Relaxed structures from a DFT study of Ta on Zn's site in MgZnSe2 (P-4m2)

They can include metastable forms and reference structures, such as a clean host or a free molecule. Learned potentials proposed many of the starting structures, and made any amorphous part.

A periodic cell (Mg12Se24TaZn11, charge +3), relaxed in r2SCAN+rVV10 with forces of up to 0.13 eV/Å left:
48
Lattice="-4.0806 -8.1612 -5.8158 4.0806 -8.1612 5.8158 -8.1612 4.0806 5.8158" pbc="T T T"
Ta -2.053 -6.119 -2.899
Zn -6.326 -6.115 -2.75
Se -2.044 -8.161 -1.59
Se -2.057 -4.091 -1.573
Se -2.049 -12.263 -1.51
Se -6.115 -8.186 -1.535
Se -6.102 -4.041 -1.521
Mg -8.179 -4.147 -0.072
Mg -4.171 -8.146 0.07
Mg -4.173 -4.114 0.1
Se -4.066 -10.201 1.506
Se -0.03 -10.218 1.533
Se -8.133 -6.105 1.514
Se -4.07 -2.036 1.518
Se -0.034 -2.04 1.519
Se 0.018 -14.286 1.569
Se -4.055 -6.135 1.561
Se -0.014 -6.13 1.568
Se -8.189 -2.025 1.589
Zn -10.197 -6.344 2.737
Zn -6.128 -10.197 2.834
Zn -2.079 -10.158 2.91
Zn -6.101 -6.141 2.907
Zn -2.06 -2.083 2.929
Zn -2.035 -6.125 2.963
Zn -5.91 -2.037 3.089
Se -6.101 -12.212 4.243
Se -6.119 -8.186 4.25
Se -2.034 -8.171 4.317
Se 2.037 -8.135 4.318
Se -6.141 -4.111 4.295
Se -2.055 -4.086 4.304
Se -6.13 0.041 4.291
Mg -8.132 -8.07 5.726
Mg -4.105 -8.061 5.734
Mg -8.114 3.982 5.722
Mg -0.009 -8.156 5.829
Mg -4.083 -4.074 5.819
Mg -0.023 -4.061 5.807
Mg -4.076 -0.003 5.816
Mg -8.087 -4.062 5.893
Mg -8.082 -0.039 5.889
Se -4.061 -6.125 7.345
Se 0.007 -6.106 7.317
Se -4.096 -2.036 7.322
Zn -6.117 -5.9 8.573
Zn -2.01 -6.095 8.705
Zn -6.099 -2.039 8.712

A periodic cell (Mg12Se24TaZn11, charge +1, atomic moments summing to 1.4 μB), relaxed in r2SCAN+rVV10 with forces of up to 0.20 eV/Å left:
48
Lattice="-4.0806 -8.1612 -5.8158 4.0806 -8.1612 5.8158 -8.1612 4.0806 5.8158" pbc="T T T"
Zn -6.213 -6.127 -2.866
Ta -2.044 -6.118 -2.906
Se -2.054 -12.257 -1.529
Se -6.124 -8.169 -1.526
Se -2.045 -8.24 -1.5
Se -6.113 -4.074 -1.532
Se -2.047 -3.998 -1.496
Mg -8.158 -8.167 0.007
Mg -4.129 -8.172 0.041
Mg -8.155 -4.116 -0.033
Mg -4.126 -4.076 0.046
Se -0.078 -14.28 1.49
Se -4.082 -10.213 1.531
Se -0.016 -10.21 1.525
Se -8.145 -6.12 1.523
Se -4.074 -6.124 1.531
Se -0.004 -6.122 1.525
Se -8.088 -2.032 1.498
Se -4.06 -2.027 1.53
Se -0.003 -2.029 1.528
Zn -6.125 -10.203 2.897
Zn -2.055 -10.191 2.908
Zn -10.191 -6.206 2.853
Zn -6.11 -6.128 2.911
Zn -2.035 -6.123 2.911
Zn -2.031 -2.054 2.919
Zn -6.034 -2.039 2.959
Se -6.119 -12.234 4.289
Se -6.116 -8.168 4.285
Se -2.03 -8.162 4.283
Se 2.023 -8.142 4.289
Se -6.114 -4.089 4.292
Se -2.041 -4.087 4.285
Se -6.118 0.009 4.297
Mg -0.009 -8.154 5.82
Mg -8.165 -8.12 5.769
Mg -4.069 -8.11 5.779
Mg -8.12 -4.085 5.846
Mg -4.069 -4.075 5.818
Mg -0.012 -4.077 5.814
Mg -8.123 0.005 5.852
Se -4.078 -6.114 7.347
Se -0.023 -6.116 7.337
Se -4.082 -2.04 7.344
Zn -2.044 -6.115 8.731
Zn -6.129 -6.032 8.672
Zn -6.118 -2.038 8.712
Mg -4.088 -4.119 11.587

A periodic cell (Mg12Se24TaZn11, charge -1, atomic moments summing to 1.4 μB), relaxed in r2SCAN+rVV10 with forces of up to 0.22 eV/Å left:
48
Lattice="-4.0806 -8.1612 -5.8158 4.0806 -8.1612 5.8158 -8.1612 4.0806 5.8158" pbc="T T T"
Zn -6.213 -6.149 -2.864
Zn -2.015 -10.141 -2.843
Se -2.035 -7.993 -1.597
Se -1.963 -12.175 -1.484
Se -6.121 -8.16 -1.471
Se -6.088 -4.068 -1.546
Se -2.015 -3.946 -1.313
Mg -8.142 -4.098 -0.062
Mg -4.023 -12.231 -0.002
Mg -8.166 -8.143 0.045
Mg -4.035 -8.13 0.002
Mg -0.017 -8.067 -0.011
Mg 0.054 -4.063 0.122
Mg -4.112 -4.042 0.075
Se -0.203 -14.335 1.425
Se -4.089 -10.189 1.509
Se -0.119 -10.074 1.482
Se -8.169 -6.076 1.519
Se -4.068 -6.101 1.545
Se -7.948 -2.073 1.466
Se 0.009 -6.094 1.6
Se -4.032 -1.975 1.553
Se 0.042 -1.982 1.563
Ta -10.211 -1.673 2.653
Zn -6.153 -10.198 2.834
Zn -2.064 -10.124 2.927
Zn -6.121 -6.103 2.878
Zn -1.993 -2.024 2.922
Zn -2.037 -6.138 2.96
Zn -5.993 -2.024 2.996
Zn 2.037 -6.125 3.055
Se -6.139 -8.157 4.177
Se 1.971 -8.21 4.21
Se -6.136 -12.193 4.303
Se -6.103 -4.083 4.306
Se -2.006 -4.056 4.298
Se -6.121 0.037 4.327
Se -2.135 -8.141 4.368
Mg 3.951 -8.218 5.695
Mg 0.019 -8.119 5.759
Mg -4.052 -4.046 5.822
Mg -8.022 -8.118 5.908
Mg -4.252 -8.122 5.909
Se -4.018 -6.026 7.342
Se -4.136 -2.018 7.346
Se -0.028 -6.107 7.352
Zn -6.158 -7.255 7.846
Zn -2.049 -6.081 8.735

A periodic cell (Mg12Se24TaZn11, charge -3, atomic moments summing to 1.3 μB), relaxed in r2SCAN+rVV10 with forces of up to 0.26 eV/Å left:
48
Lattice="-4.0806 -8.1612 -5.8158 4.0806 -8.1612 5.8158 -8.1612 4.0806 5.8158" pbc="T T T"
Zn -6.511 -5.993 -2.6
Se -1.988 -8.042 -1.643
Se -1.892 -12.218 -1.488
Se -6.153 -8.158 -1.425
Se -2.065 -4.185 -1.406
Se -6.419 -3.941 -1.283
Mg -3.984 -8.091 -0.076
Mg -3.955 -12.27 -0.005
Mg -0.016 -8.11 -0.008
Mg -4.166 -4.022 -0.041
Mg -8.179 -8.075 0.089
Mg -0.039 -4.021 0.058
Mg -8.813 -3.786 0.268
Se -4.038 -10.17 1.427
Se -0.106 -10.122 1.516
Se -4.02 -6.073 1.503
Se -8.152 -5.993 1.497
Se -3.947 -2.006 1.549
Se 0.088 -1.949 1.536
Se 0.074 -6.093 1.583
Se -7.74 -1.915 1.638
Se -0.558 -14.101 1.73
Ta -10.288 -1.93 2.203
Zn -6.129 -10.246 2.718
Zn -6.091 -6.084 2.808
Zn -1.984 -6.153 2.93
Zn -1.917 -1.996 2.902
Zn -2.074 -10.208 2.966
Zn -10.139 -6.097 2.969
Zn 2.095 -6.194 3.079
Zn -5.85 -2.009 3.085
Se -6.165 -12.295 4.006
Se -6.129 -8.179 4.047
Se -6.069 -4.119 4.324
Se -1.951 -4.06 4.289
Se -2.068 -8.15 4.352
Se 2.266 -8.133 4.432
Se -6.111 0.07 4.372
Mg 0.144 -8.154 5.736
Mg -4.302 -8.244 5.842
Mg -4.014 -4.084 5.8
Mg -7.913 -8.225 5.924
Mg -7.828 -11.924 5.984
Se -4.129 -6.111 7.234
Se -0.105 -6.157 7.314
Se -4.148 -2.026 7.268
Zn -6.178 -7.392 7.864
Zn -2.163 -6.197 8.593

A periodic cell (Mg12Se24TaZn11, charge -3, atomic moments summing to 2.3 μB), relaxed in r2SCAN+rVV10 with forces of up to 0.15 eV/Å left:
48
Lattice="-4.0806 -8.1612 -5.8158 4.0806 -8.1612 5.8158 -8.1612 4.0806 5.8158" pbc="T T T"
Zn -6.407 -6.039 -2.76
Se -1.986 -8.03 -1.66
Se -1.903 -12.225 -1.473
Se -6.13 -8.147 -1.449
Se -2.068 -4.199 -1.402
Se -6.32 -3.998 -1.402
Mg -3.974 -8.083 -0.078
Mg -0.033 -16.213 0.023
Mg -3.972 -12.242 -0.001
Mg -0.022 -8.112 -0.03
Mg -0.04 -4.056 0.036
Mg -4.142 -4.008 -0.035
Mg -8.147 -8.096 0.084
Mg -8.472 -3.851 0.188
Se -4.082 -10.156 1.453
Se -0.149 -10.115 1.505
Se -4.042 -6.062 1.5
Se -8.139 -6.023 1.514
Se -3.889 -1.986 1.535
Se 0.118 -1.995 1.532
Se -0.483 -14.288 1.56
Se 0.043 -6.1 1.571
Se -7.62 -1.966 1.578
Ta -10.179 -1.866 2.228
Zn -6.145 -10.189 2.791
Zn -6.083 -6.063 2.844
Zn -2.013 -6.146 2.924
Zn -1.884 -1.992 2.911
Zn -2.098 -10.148 2.96
Zn -10.123 -6.091 2.999
Zn 2.049 -6.176 3.068
Zn -5.782 -1.982 3.074
Se -6.136 -8.135 4.099
Se -6.195 -12.196 4.207
Se 2.041 -8.228 4.276
Se -6.047 -4.087 4.34
Se -1.958 -4.053 4.287
Se -2.161 -8.119 4.369
Se -6.093 0.083 4.388
Mg 0.027 -8.127 5.75
Mg -4.001 -4.082 5.829
Mg -7.923 -8.231 5.976
Mg -4.356 -8.22 5.964
Se -4.105 -6.057 7.331
Se -0.147 -6.114 7.33
Se -4.143 -2.024 7.31
Zn -6.194 -7.369 7.892
Zn -2.15 -6.104 8.71

A periodic cell (Mg12Se24TaZn11, charge -2, atomic moments summing to 1.8 μB), relaxed in r2SCAN+rVV10 with forces of up to 0.21 eV/Å left:
48
Lattice="-4.0806 -8.1612 -5.8158 4.0806 -8.1612 5.8158 -8.1612 4.0806 5.8158" pbc="T T T"
Zn -1.999 -10.11 -2.805
Zn -6.268 -6.146 -2.824
Se -2.041 -7.968 -1.633
Se -1.931 -12.172 -1.476
Se -6.109 -8.172 -1.459
Se -6.106 -4.058 -1.52
Se -1.917 -4.039 -1.343
Mg -3.993 -12.237 0.001
Mg -3.994 -8.129 -0.019
Mg -0.039 -8.028 -0.049
Mg -8.158 -4.018 0.016
Mg -4.027 -4.046 -0.005
Mg -8.139 -8.133 0.068
Se -0.421 -14.373 1.333
Se -4.094 -10.187 1.505
Se -0.168 -10.034 1.462
Se -8.158 -6.061 1.523
Se -4.049 -6.088 1.524
Se -3.968 -2 1.528
Se 0.024 -6.087 1.617
Se -7.912 -2.063 1.564
Se 0.084 -1.976 1.563
Ta -10.382 -1.697 2.459
Zn -6.153 -10.19 2.84
Zn -2.075 -10.112 2.945
Zn -6.101 -6.076 2.863
Zn -1.951 -2.03 2.911
Zn -2.037 -6.151 2.966
Zn -5.946 -2.009 2.961
Zn 2.04 -6.13 3.084
Se -6.135 -8.136 4.149
Se 1.954 -8.247 4.183
Se -6.123 -12.185 4.308
Se -6.077 -4.073 4.318
Se -1.988 -4.06 4.309
Se -6.07 0.041 4.343
Se -2.172 -8.138 4.404
Mg 3.947 -8.241 5.673
Mg 0.018 -8.13 5.758
Mg -4.04 -4.068 5.837
Mg -8.072 0.024 5.937
Mg -4.331 -8.18 5.979
Mg -7.969 -8.133 5.958
Se -0.071 -6.112 7.352
Se -4.041 -6.042 7.36
Se -4.137 -2.026 7.35
Zn -6.207 -7.24 7.888
Zn -2.073 -6.083 8.751

A periodic cell (Mg12Se24TaZn11, atomic moments summing to 1.9 μB), relaxed in r2SCAN+rVV10 with forces of up to 0.22 eV/Å left:
48
Lattice="-4.0806 -8.1612 -5.8158 4.0806 -8.1612 5.8158 -8.1612 4.0806 5.8158" pbc="T T T"
Zn -6.192 -6.133 -2.913
Ta -2.117 -6.107 -2.914
Se -2.049 -12.251 -1.534
Se -6.123 -8.164 -1.524
Se -6.117 -4.091 -1.536
Se -2.017 -8.237 -1.434
Se -2.005 -3.99 -1.419
Mg -8.164 -8.151 0.003
Mg -4.104 -8.18 0.031
Mg -8.163 -4.083 -0.012
Mg -4.105 -4.062 0.034
Se -0.142 -14.291 1.393
Se -4.083 -10.222 1.536
Se -0.001 -10.209 1.519
Se -8.158 -6.112 1.533
Se -4.08 -6.122 1.528
Se -8.095 -2.034 1.497
Se -4.048 -2.024 1.54
Se 0.025 -2.027 1.531
Se 0.012 -6.119 1.559
Zn -6.127 -10.204 2.895
Zn -2.038 -10.203 2.902
Zn 2.023 -10.177 2.901
Zn -10.195 -6.142 2.915
Zn -6.118 -6.109 2.913
Zn -2.034 -6.124 2.908
Zn -6.083 -2.023 2.915
Zn -2.009 -2.048 2.906
Se -6.115 -12.241 4.271
Se -6.111 -8.162 4.274
Se -2.03 -8.166 4.28
Se 2.028 -8.161 4.279
Se -6.117 -4.07 4.289
Se -2.04 -4.084 4.287
Se -6.119 0.012 4.292
Mg -4.07 -8.15 5.795
Mg 0.001 -8.169 5.813
Mg -8.162 -8.12 5.763
Mg -8.123 -4.059 5.849
Mg -4.079 -4.081 5.814
Mg -0.001 -4.081 5.808
Mg -8.112 -0.009 5.862
Se -4.097 -6.122 7.34
Se -0.038 -6.124 7.323
Se -4.084 -2.037 7.335
Zn -2.061 -6.122 8.717
Zn -6.109 -2.043 8.735
Mg -4.079 -4.129 11.579

A periodic cell (Mg12Se24TaZn11, charge +2, atomic moments summing to 0.7 μB), relaxed in r2SCAN+rVV10:
48
Lattice="-4.0806 -8.1612 -5.8158 4.0806 -8.1612 5.8158 -8.1612 4.0806 5.8158" pbc="T T T"
Ta -2.048 -6.116 -2.917
Zn -6.254 -6.116 -2.802
Se -2.046 -8.204 -1.606
Se -2.055 -4.036 -1.595
Se -2.046 -12.261 -1.528
Se -6.11 -8.181 -1.528
Se -6.106 -4.046 -1.513
Mg -8.147 -8.17 0.001
Mg -4.133 -8.149 0.046
Mg -8.169 -4.118 -0.042
Mg -4.129 -4.098 0.066
Se -4.067 -10.201 1.508
Se -0.031 -10.21 1.505
Se -8.122 -6.115 1.508
Se -4.05 -6.129 1.543
Se -0.012 -6.128 1.533
Se -4.055 -2.035 1.52
Se -0.018 -2.036 1.5
Se -0.04 -14.278 1.569
Se -8.12 -2.028 1.596
Zn -10.187 -6.265 2.783
Zn -6.121 -10.197 2.858
Zn -2.062 -10.173 2.904
Zn -6.095 -6.135 2.907
Zn -2.027 -6.122 2.943
Zn -2.033 -2.066 2.917
Zn -5.971 -2.041 3.026
Se -6.104 -12.215 4.267
Se -6.107 -8.18 4.268
Se -2.029 -8.168 4.306
Se 2.033 -8.138 4.295
Se -6.119 -4.106 4.299
Se -2.038 -4.081 4.292
Se -6.118 0.027 4.302
Mg -8.14 -8.107 5.741
Mg -0.001 -8.15 5.828
Mg -4.084 -8.098 5.766
Mg -8.116 -4.066 5.847
Mg -4.066 -4.076 5.816
Mg -0.009 -4.07 5.808
Mg -8.116 -0.024 5.85
Se -4.057 -6.119 7.339
Se -0.002 -6.106 7.334
Se -4.085 -2.041 7.329
Zn -6.124 -5.975 8.608
Zn -2.023 -6.105 8.723
Zn -6.109 -2.04 8.703
Mg -4.056 -4.134 11.559

A periodic cell (Mg12Se24TaZn11, atomic moments summing to 1.9 μB), relaxed in r2SCAN+rVV10 with forces of up to 0.17 eV/Å left:
48
Lattice="-4.0806 -8.1612 -5.8158 4.0806 -8.1612 5.8158 -8.1612 4.0806 5.8158" pbc="T T T"
Zn -6.145 -6.138 -2.951
Se -6.095 -4.091 -1.592
Se -2.007 -12.261 -1.536
Se -6.121 -8.158 -1.536
Se -2.06 -8.166 -1.54
Se -2.075 -4.057 -1.536
Mg -8.144 -4.153 -0.113
Mg -4.055 -12.245 -0.027
Mg -8.149 -8.16 -0.004
Mg -4.092 -8.152 -0.012
Mg -4.105 -4.074 -0.008
Se -7.755 -2.034 1.274
Se -0.005 -14.283 1.54
Se -4.066 -10.205 1.496
Se 0.012 -10.192 1.493
Se -8.141 -6.109 1.504
Se -4.058 -6.113 1.508
Se 0.035 -6.112 1.48
Se -3.964 -2.03 1.507
Se 0.057 -2.043 1.508
Ta -9.849 -2.025 2.665
Zn -6.098 -10.203 2.872
Zn -2.027 -10.198 2.869
Zn 2.031 -10.176 2.902
Zn -10.165 -6.14 2.914
Zn -6.098 -6.116 2.871
Zn -1.993 -6.103 2.857
Zn -1.951 -2.033 2.907
Zn -5.917 -2.033 2.963
Se -6.119 -8.161 4.248
Se -1.991 -8.141 4.221
Se -6.136 -12.241 4.253
Se 2.057 -8.144 4.279
Se -6.094 -4.089 4.276
Se -2.01 -4.085 4.265
Se -6.108 0.016 4.28
Mg -4.048 -8.083 5.698
Mg -8.151 -12.23 5.819
Mg -8.132 -8.175 5.819
Mg 0.012 -8.158 5.793
Mg -8.16 -4.078 5.782
Mg -4.047 -4.088 5.798
Mg -8.172 0.014 5.784
Se -4.094 -6.13 7.317
Se -0.025 -6.121 7.311
Se -4.062 -2.048 7.315
Zn -2.056 -6.119 8.685
Zn -6.1 -2.042 8.698

A periodic cell (Mg12Se24TaZn11, atomic moments summing to 1.8 μB), relaxed in r2SCAN+rVV10 with forces of up to 0.15 eV/Å left:
48
Lattice="-4.0806 -8.1612 -5.8158 4.0806 -8.1612 5.8158 -8.1612 4.0806 5.8158" pbc="T T T"
Zn -6.248 -6.128 -2.92
Ta -2.273 -6.136 -2.611
Se -6.165 -8.191 -1.595
Se -6.189 -4.077 -1.57
Se -2.05 -12.29 -1.521
Se -1.973 -8.39 -1.425
Se -1.997 -3.896 -1.398
Mg -4.101 -8.012 -0.116
Mg -4.129 -4.218 -0.082
Mg -4.103 -12.201 -0.007
Mg -8.186 -4.075 -0.001
Se -0.129 -14.305 1.507
Se -4.114 -10.119 1.452
Se -8.135 -6.151 1.489
Se -0.013 -6.141 1.537
Se -4.142 -2.119 1.465
Se 0.01 -2.028 1.548
Se -0.006 -10.259 1.565
Se -4.104 -6.129 1.584
Se -8.268 -2.061 1.574
Zn -2.107 -2.071 2.848
Zn -6.112 -10.202 2.867
Zn -2.112 -10.196 2.871
Zn -10.155 -6.238 2.857
Zn -6.135 -6.138 2.939
Zn -2.056 -6.139 2.929
Zn -6.152 -2.061 2.876
Se -6.132 -12.242 4.261
Se -6.134 -8.188 4.292
Se -2.063 -8.186 4.285
Se 2.021 -8.146 4.303
Se -6.131 -4.085 4.293
Se -2.04 -4.08 4.263
Se -6.125 -0.014 4.262
Mg -8.166 -8.17 5.798
Mg -4.096 -8.2 5.821
Mg -0.035 -8.202 5.817
Mg -4.07 -4.084 5.785
Mg -4.077 -0.032 5.779
Mg -8.089 -4.135 5.894
Mg -8.08 0.008 5.877
Se -4.098 -6.125 7.309
Se -0.079 -6.119 7.285
Se -4.095 -2.056 7.327
Zn -2.073 -6.126 8.706
Zn -6.104 -6.048 8.697
Zn -6.122 -2.058 8.719
Mg -4.077 -4.114 11.596

A periodic cell (Mg12Se24TaZn11, atomic moments summing to 0.7 μB), relaxed in r2SCAN+rVV10 with forces of up to 0.20 eV/Å left:
48
Lattice="-4.0806 -8.1612 -5.8158 4.0806 -8.1612 5.8158 -8.1612 4.0806 5.8158" pbc="T T T"
Zn -6.162 -6.124 -2.931
Se -2.013 -12.269 -1.564
Se -6.086 -8.174 -1.56
Se -6.089 -4.071 -1.562
Se -2.007 -8.226 -1.532
Se -2.019 -4.005 -1.535
Mg -4.048 -12.248 -0.035
Mg -8.114 -8.162 -0.027
Mg -4.071 -8.164 -0.012
Mg -8.122 -4.091 -0.048
Mg -4.074 -4.079 -0.01
Se -0.058 -14.274 1.454
Se -4.057 -10.209 1.491
Se 0.012 -10.2 1.481
Se -8.097 -6.119 1.487
Se -4.036 -6.122 1.498
Se 0.029 -6.119 1.487
Se -8.043 -2.03 1.471
Se -4.004 -2.033 1.486
Se 0.052 -2.028 1.486
Zn -6.092 -10.202 2.873
Zn -2.021 -10.197 2.866
Zn -10.144 -6.171 2.865
Zn -6.073 -6.117 2.881
Zn -1.997 -6.116 2.879
Ta -10.18 -2.038 2.872
Zn -6.009 -2.03 2.888
Zn -1.976 -2.045 2.861
Se -1.999 -8.162 4.245
Se -1.996 -4.077 4.247
Se -6.086 -12.236 4.257
Se -6.078 -8.163 4.255
Se 2.058 -8.126 4.258
Se -6.068 -4.082 4.264
Se -6.081 0.009 4.277
Mg -8.131 -8.134 5.749
Mg 0.027 -8.154 5.785
Mg -4.032 -8.13 5.764
Mg -8.1 -4.079 5.793
Mg -4.025 -4.083 5.785
Mg -8.116 0.009 5.801
Se -4.053 -6.114 7.312
Se -0.013 -6.12 7.309
Se -4.044 -2.042 7.307
Zn -6.108 -6.056 8.682
Zn -2.029 -6.124 8.7
Zn -6.087 -2.041 8.68
Mg -4.055 -4.096 11.568

A periodic cell (Mg24Se48TaZn23, charge +3), relaxed in r2SCAN+rVV10 with forces of up to 0.11 eV/Å left:
96
Lattice="0 8.1612 11.6317 8.1612 -12.2419 0 8.1612 12.2419 0" pbc="T T T"
Mg 8.168 4.096 0.003
Mg 12.234 4.099 0.002
Se 8.136 -6.122 1.519
Se 4.114 -2.034 1.522
Se 8.175 -2.045 1.52
Se 12.231 -2.044 1.518
Se 8.177 2.038 1.508
Se 12.227 2.041 1.505
Se 4.113 6.122 1.519
Se 8.176 6.126 1.525
Se 12.232 6.128 1.525
Se 8.133 10.208 1.52
Se 8.191 -10.198 1.558
Se 4.049 2.046 1.57
Zn 10.205 -5.863 2.729
Zn 10.203 9.942 2.725
Zn 6.084 -6.085 2.898
Zn 6.169 -2.077 2.899
Zn 10.204 -2.01 2.899
Ta 2.038 2.042 2.914
Zn 10.203 2.042 2.932
Zn 10.204 6.093 2.908
Zn 6.163 6.157 2.898
Zn 6.076 10.167 2.896
Zn 6.38 2.045 3.098
Zn 14.036 2.048 3.08
Se 2.038 0.024 4.244
Se 6.12 -4.082 4.293
Se 10.204 -4.055 4.305
Se 6.12 -0.029 4.292
Se 10.201 0.005 4.289
Se 14.283 -0.026 4.286
Se 2.039 4.061 4.255
Se 6.125 4.115 4.297
Se 10.202 4.074 4.294
Se 14.282 4.113 4.294
Se 10.203 8.139 4.307
Se 6.125 8.162 4.291
Mg 8.15 -4.076 5.814
Mg 8.18 -0.005 5.827
Mg 12.224 -0.004 5.823
Mg 8.183 4.098 5.838
Mg 12.222 4.095 5.835
Mg 4.096 8.167 5.812
Mg 8.152 8.156 5.822
Mg 12.253 8.155 5.824
Mg 4.181 0.009 5.914
Mg 4.188 4.07 5.916
Mg 16.214 4.07 5.918
Mg 8.054 12.248 5.913
Se 8.169 -6.106 7.343
Se 8.159 -2.043 7.333
Se 8.155 2.042 7.33
Se 12.25 2.04 7.33
Se 4.078 6.135 7.341
Se 8.168 6.13 7.35
Se 12.239 6.126 7.349
Se 4.09 10.2 7.331
Se 8.176 10.19 7.349
Se 12.228 10.192 7.348
Se 4.074 2.042 7.388
Se 8.168 14.28 7.386
Zn 6.129 -2.037 8.705
Zn 10.206 -2.034 8.671
Zn 6.155 2.048 8.746
Zn 10.202 2.071 8.684
Zn 2.044 6.098 8.714
Zn 6.136 6.118 8.713
Zn 10.204 6.114 8.734
Zn 14.271 6.118 8.714
Zn 6.116 10.202 8.709
Zn 6.088 14.288 8.746
Zn 10.202 10.197 8.753
Zn 10.201 14.288 8.783
Se 6.108 -0.013 10.106
Se 10.203 -0.002 10.058
Se 2.041 4.096 10.123
Se 6.122 4.088 10.1
Se 10.202 4.07 10.103
Se 14.283 4.087 10.099
Se 2.046 8.175 10.064
Se 6.134 8.171 10.098
Se 10.204 8.155 10.105
Se 14.272 8.175 10.094
Se 6.133 12.228 10.108
Se 10.202 12.238 10.117
Mg 8.174 0.106 11.528
Mg 4.077 8.064 11.534
Mg 4.069 12.348 11.531
Mg 8.17 20.301 11.526
Mg 4.093 4.069 11.619
Mg 8.16 4.098 11.608
Mg 12.244 4.098 11.607
Mg 8.171 8.145 11.623
Mg 12.235 8.147 11.622
Mg 8.149 16.309 11.619

A periodic cell (Mg24Se48TaZn23, charge +1, atomic moments summing to 1.4 μB), relaxed in r2SCAN+rVV10:
96
Lattice="0 8.1612 11.6317 8.1612 -12.2419 0 8.1612 12.2419 0" pbc="T T T"
Se 8.091 -10.2 1.49
Se 8.158 -6.121 1.523
Se 4.085 -2.041 1.524
Se 8.161 -2.044 1.526
Se 12.244 -2.043 1.525
Se 4.141 2.044 1.497
Se 8.175 2.04 1.512
Se 12.226 2.04 1.511
Se 4.086 6.123 1.522
Se 8.163 6.123 1.524
Se 12.241 6.124 1.524
Se 8.158 10.202 1.524
Zn 6.113 -6.113 2.9
Zn 10.203 -6.032 2.863
Zn 6.13 -2.051 2.904
Zn 10.203 -2.031 2.898
Ta 2.034 2.042 2.909
Zn 6.21 2.042 2.947
Zn 10.2 2.039 2.917
Zn 14.188 2.042 2.946
Zn 6.13 6.13 2.9
Zn 10.202 6.111 2.901
Zn 10.203 10.111 2.863
Zn 6.114 10.193 2.904
Se 6.121 -4.083 4.285
Se 10.202 -4.064 4.295
Se 6.121 -0.005 4.285
Se 10.201 -0.001 4.286
Se 14.281 -0.004 4.286
Se 6.12 4.087 4.286
Se 10.201 4.079 4.286
Se 14.281 4.087 4.286
Se 2.04 4.151 4.322
Se 10.201 8.144 4.294
Se 6.121 8.16 4.283
Se 10.2 12.173 4.318
Mg 8.155 -4.075 5.813
Mg 8.169 0 5.819
Mg 12.232 0 5.82
Mg 8.168 4.081 5.822
Mg 12.232 4.08 5.822
Mg 4.087 8.169 5.812
Mg 8.154 8.15 5.813
Mg 12.247 8.15 5.813
Mg 4.127 -0.01 5.856
Mg 4.128 4.098 5.86
Mg 16.271 4.096 5.86
Mg 8.111 12.229 5.858
Se 8.161 -2.041 7.338
Se 4.069 2.043 7.339
Se 8.158 2.037 7.341
Se 12.246 2.036 7.342
Se 4.075 6.139 7.349
Se 8.161 6.12 7.341
Se 12.243 6.119 7.341
Se 4.083 10.202 7.34
Se 8.165 10.187 7.342
Se 12.236 10.189 7.338
Se 8.171 14.283 7.338
Se 8.167 -6.104 7.35
Zn 6.12 -2.042 8.708
Zn 10.202 -2.04 8.706
Zn 6.119 2.043 8.717
Zn 10.202 2.042 8.716
Zn 2.041 6.122 8.732
Zn 6.125 6.119 8.719
Zn 10.202 6.116 8.721
Zn 14.278 6.119 8.719
Zn 6.121 10.198 8.714
Zn 10.201 10.197 8.727
Zn 6.122 14.285 8.719
Zn 10.201 14.285 8.736
Se 6.103 -0.004 10.091
Se 10.203 -0.008 10.101
Se 2.039 4.085 10.107
Se 6.115 4.079 10.098
Se 10.201 4.074 10.104
Se 14.288 4.08 10.1
Se 2.041 8.172 10.106
Se 6.13 8.163 10.099
Se 10.201 8.158 10.1
Se 14.27 8.166 10.094
Se 6.138 12.24 10.094
Se 10.202 12.241 10.098
Mg 8.147 0.05 11.579
Mg 4.082 4.073 11.623
Mg 8.157 4.089 11.619
Mg 12.243 4.089 11.619
Mg 4.092 8.117 11.589
Mg 16.308 8.113 11.583
Mg 8.167 8.152 11.627
Mg 12.234 8.152 11.626
Mg 4.094 12.291 11.583
Mg 8.169 12.25 11.628
Mg 12.234 12.25 11.627
Mg 8.158 16.315 11.624
